With DFT-r2SCAN, we obtain for Y2Sc5N7 (R-3m) (-2.25% biaxial strain in the (0001) plane) a strain normal to the (0001) plane of 0.994 %. Calculations on Cd6S5Te (P3m1) (-1.5% biaxial strain in the (0001) plane) with DFT-PBEsol yield a strain normal to the (0001) plane of 1.378 %.